| compound | case | theory | remark | result |
|---|---|---|---|---|
| clean W(110) surface | Hf(NO3)4 adsorbed on a full inhibitor layer of aniline (bound by aniline → C6H6N* + ½ H2; 2.7 per nm²), in-plane cell area 1.48 nm² | transition-state theory on r2SCAN+rVV10 | not checked against measurements; the adsorbed precursor is ionized, so this holds only at about one per cell; with estimated vibrations | molecular desorption activation energy from the local Arrhenius slope at 250 °C 1.11 eV; log10 of the prefactor of molecular desorption in s⁻¹ at 250 °C 17.7; decadic logarithm of the molecular desorption rate constant in s⁻¹ at 150 °C 4.4; decadic logarithm of the molecular desorption rate constant in s⁻¹ at 250 °C 7.0; decadic logarithm of the molecular desorption rate constant in s⁻¹ at 350 °C 8.7 |
| clean Cu(111) surface | reaction HfCl4 → HfCl3* + Cl* at a full inhibitor layer of butylamine (bound by BuNH2 → C4H10N* + ½ H2; 6.1 per nm²), at a gas pressure of 10 Pa, in a 1.48 nm² simulation cell | transition-state theory on optB88-vdW//r2SCAN+rVV10 | not checked against measurements; a product has no bond to the surface, and might desorb; an inhibitor lifts off the surface, over an unknown barrier; from a constrained structure, not a true saddle; includes a rearrangement of the surface; the inhibitors move aside, over an unknown barrier; the top may be a constrained point on the way into the layer; with estimated vibrations | log10 of the reverse rate constant in s⁻¹ at 250 °C -3.5 |
| pristine (100) surface of TiN | H2 adsorbed on a full inhibitor layer of (dimethylamino)dimethyl(octyl)silane (bound by SiMe2(nOct)(NMe2) → SiC12H28N* + ½ H2; 1.1 per nm²), in-plane cell area 1.78 nm² | rev-vdW-DF2//r2SCAN+rVV10 | r2SCAN+rVV10 missed its lab check on layers' densities and losses; the reference surface relaxed to a lower form | adsorption energy for molecular (undissociated) adsorption, negative if favorable -0.02 eV |
| amorphous SiO2 with 4.1 OH/nm² | reaction O-H* + LaCp3 → O-La(C5H5)2* + CpH (LaCp3 = tris(cyclopentadienyl)lanthanum) at a full inhibitor layer of (dimethylamino)trimethylsilane (bound by SiMe3(NMe2) + H* → SiC3H9* + C2H7N; 2.8 per nm²), less one molecule per cell,, at a gas pressure of 10 Pa, in a 1.45 nm² simulation cell | transition-state theory on ωB97M-V//r2SCAN+rVV10 | not checked against measurements; one patch of a glass that a learned potential made; the slab has a lower form; with estimated vibrations | Arrhenius parameter Ea for the rate constant from the adsorbed state at 250 °C 0.76 eV; log10 of the rate constant from the adsorbed state in s⁻¹ at 250 °C 4.1; log10 of the reverse rate constant in s⁻¹ at 250 °C 6.5; decadic logarithm of the reaction probability per incident molecule at 250 °C -2.9 |
| HfO2 (amorphous, bare surface) | reaction Mo(PhEt)2 → Mo(PhEt)* + PhEt (Mo(PhEt)2 = bis(ethylbenzene)molybdenum), at a gas pressure of 10 Pa, in a 1.19 nm² simulation cell | transition-state theory on optB88-vdW//r2SCAN+rVV10 | r2SCAN+rVV10 missed its lab check on sticking probabilities; a higher saddle may lie on the way; a lower path may exist; an unconfirmed saddle; an upper limit; crowded by its periodic images; one patch of a glass that a learned potential made | log10 of the net turnover frequency in s⁻¹ at 150 °C, neglecting competing reactions -7.3; log10 of the net turnover frequency in s⁻¹ at 250 °C, neglecting competing reactions -3.9; log10 of the net turnover frequency in s⁻¹ at 350 °C, neglecting competing reactions -3.4; log10 of the net turnover frequency in s⁻¹ at 450 °C, neglecting competing reactions -3.2 |
| Co native oxide surface model: wurtzite CoO(0001), 5.7 OH/nm², all bridging | reaction O-[C3H9Si]* + HfCl4 → O-HfCl3* + [C3H9Si]Cl at a full inhibitor layer of (dimethylamino)trimethylsilane (bound by SiMe3(NMe2) + H* → SiC3H9* + C2H7N; 2.8 per nm²), in-plane cell area 1.40 nm² | r2SCAN+rVV10 | not checked against measurements | ETS relative to the separated reactants 0.67 eV; reaction barrier from the adsorbed state 1.01 eV |
| model native oxide of Mo: a-MoO3, 4.1 OH nm⁻² | reaction [C4H10O3P]* + Ru(tmm)(CO)3 → [C4H10O3P]Ru(tmm)(CO)2* + CO (Ru(tmm)(CO)3 = tricarbonyl(trimethylenemethane)ruthenium) at a full inhibitor layer of butylphosphonic acid (bound by BuPO3H2 + OH* → PC4H10O3* + H2O; 3.4 per nm²), less one molecule per cell,, in-plane cell area 1.46 nm² | optB88-vdW//r2SCAN+rVV10 | not checked against measurements; a structure isn't fully relaxed; from a constrained structure, not a true saddle; its electronic state is in doubt; may be too low, as electrons probably enter the slab's coarsely sampled conduction band; one patch of a glass that a learned potential made; the reference layer relaxed to a lower form | ETS relative to the separated reactants 1.01 eV; reaction barrier from the adsorbed state 1.89 eV |
| Si0.5Ge0.5(100) with Si–Ge dimers each carrying OH on the Si and H on the Ge, the OH alternating sides along the row | reaction Ge-H* + Hf(NMe2)4 → Ge-Hf(NMe2)3* + HNMe2 (Hf(NMe2)4 = tetrakis(dimethylamido)hafnium), at a gas pressure of 10 Pa, in a 1.22 nm² simulation cell | transition-state theory on rev-vdW-DF2//r2SCAN+rVV10 | this method missed its lab check on sticking probabilities; one random arrangement of the alloy; with estimated vibrations | log10 of the rate constant from the adsorbed state in s⁻¹ at 250 °C 8.8 |
| clean Ru(0001) surface | reaction Hf(NMe2)4 → Hf(NMe2)3* + NMe2* (Hf(NMe2)4 = tetrakis(dimethylamido)hafnium) at a full inhibitor layer of CF3C2H4SH (bound by CF3C2H4SH → C3H4SF3* + ½ H2; 5.7 per nm²), in-plane cell area 1.57 nm² | optB88-vdW//r2SCAN+rVV10 | not checked against measurements; a surface atom is drawn up, over an unknown barrier; from a constrained structure, not a true saddle; the inhibitors move aside, over an unknown barrier | ETS relative to the separated reactants 6.46 eV; reaction barrier from the adsorbed state 7.19 eV; transition-state destabilization by the inhibitor (positive if raised), inhibited minus uninhibited surface at their respective best sites 9.02 eV |
| clean Co(0001) surface | reaction Ru(tmm)(CO)3 → Ru(tmm)(CO)2* + CO* (Ru(tmm)(CO)3 = tricarbonyl(trimethylenemethane)ruthenium) at a full inhibitor layer of butylphosphonic acid (bound by BuPO3H2 → PC4H10O3* + ½ H2; 5.4 per nm²), less one molecule per cell,, in-plane cell area 1.47 nm² | r2SCAN+rVV10 | not checked against measurements; the inhibitors move aside, over an unknown barrier; the top may be a constrained point on the way into the layer | ETS relative to the separated reactants 3.70 eV; transition-state destabilization by the inhibitor (positive if raised), inhibited minus uninhibited surface at their respective best sites 6.37 eV |
| amorphous RuO2 film on Ru(0001) bearing 3.8 OH/nm² (model of the native oxide on Ru) | reaction HfCl4 → HfCl3* + Cl* at a full inhibitor layer of pyridine (bound by pyridine → pyridine*; 1.9 per nm²), at a gas pressure of 10 Pa, in a 1.57 nm² simulation cell | transition-state theory on r2SCAN+rVV10 | not checked against measurements; an upper limit; one patch of a glass that a learned potential made; the reference layer relaxed to a lower form; with estimated vibrations | decadic logarithm of the reaction probability per incident molecule at 250 °C 0.0 |
| Mo(110) surface covered by half a monolayer of oxygen on triply coordinated sites in a (2×1) pattern | reaction Ru(EtCp)2 → C14H17Ru* + H* (by C-H scission, on the surface's metal atoms; Ru(EtCp)2 = bis(ethylcyclopentadienyl)ruthenium) at a full inhibitor layer of aniline (bound by aniline → C6H6N* + ½ H2; 3.9 per nm²), at a gas pressure of 10 Pa, in a 1.82 nm² simulation cell | transition-state theory on optB88-vdW//r2SCAN+rVV10 | not checked against measurements; assumes that the H is carried off; with estimated vibrations | log10 of the net turnover frequency in s⁻¹ at 150 °C, neglecting competing reactions -29.6; log10 of the net turnover frequency in s⁻¹ at 250 °C, neglecting competing reactions -24.1; log10 of the net turnover frequency in s⁻¹ at 350 °C, neglecting competing reactions -20.4 |
| clean Rh(111) surface | tetrakis(dimethylamido)hafnium adsorbed, at a gas pressure of 10 Pa, in a 0.99 nm² simulation cell | transition-state theory on rev-vdW-DF2//r2SCAN+rVV10 | this method missed its lab check on desorption; crowded by its periodic images; its electronic state is in doubt; r2SCAN+rVV10's magnetism here may be an artefact | log10(equilibrium coverage) of the molecularly adsorbed species at 250 °C, as a fraction of sites and with reactions neglected 0.0 |
| clean Pt(111) surface | reaction Ru(acac)3 → Ru(acac)2* + acac* (Ru(acac)3 = tris(acetylacetonato)ruthenium), at a gas pressure of 10 Pa, in a 1.67 nm² simulation cell | transition-state theory on rev-vdW-DF2//r2SCAN+rVV10 | this method missed its lab check on sticking probabilities; a higher saddle may lie on the way; its electronic state is in doubt; the adsorbed molecule has a nearly broken bond; the saddle may be that of another motion | Arrhenius parameter Ea for the rate constant from the adsorbed state at 250 °C 0.86 eV; log10 of the rate constant from the adsorbed state in s⁻¹ at 250 °C 3.9; log10 of the site-normalized forward reaction rate in s⁻¹ at 250 °C, treating the reaction as irreversible 3.7 |
| Al2O3 (amorphous, bare surface) | tetrakis(tert-butoxo)hafnium adsorbed, in-plane cell area 1.11 nm² | r2SCAN+rVV10 | crowded by its periodic images; one patch of a glass that a learned potential made | Δμz of the cell on adsorption, with z along the outward normal and positive meaning positive end outward 0.80 e Å; ΔE_ZPE of adsorption 0.13 eV; entropy change on adsorption (harmonic approximation, 250 °C, 1 bar) -296 J/(mol K) |
| amorphous Si3N4 with 4.3 NH2 and 4.3 NH per nm² | reaction C8H18O3P* + H* → C8H18 + HO3P* at a full inhibitor layer of octylphosphonic acid (bound by OctPO3H2 + NH2* → PC8H18O3* + NH3; 4.3 per nm²), 1.16 nm² cell | optB88-vdW//r2SCAN+rVV10 | r2SCAN+rVV10 missed its lab check on layers' densities and losses; its edge-sharing tetrahedra may be unusually reactive; one patch of a glass that a learned potential made; the slab has a lower form | energy barrier 2.78 eV |
| wurtzite-phase ZnO(0001) hydroxylated to a coverage of 5.6 bridge-bonded OH per nm² | reaction [C6H6N]* + MoCl5 → Cl* + [C6H6N]MoCl4 at a full inhibitor layer of aniline (bound by aniline + OH* → C6H6N* + H2O; 4.9 per nm²), less one molecule per cell,, in-plane cell area 1.44 nm² | r2SCAN+rVV10 | not checked against measurements; from a constrained structure, not a true saddle; the polar slab has an unscreened field; the reference layer relaxed to a lower form | ETS relative to the separated reactants 0.20 eV |